Simulation summary

At the r2SCAN+rVV10 level, silver in an interstitial position (Ag(i)) in MgSnSe3 (space group Fddd, No. 70) shows a change in the cell's net magnetic moment due to a single silver interstitial of 0.00 μB.